First-principles data

Crystal	Space group	Functional	Atomic volume [Å³ per atom]
SrHg3Ga	I4mm	r²SCAN	25.4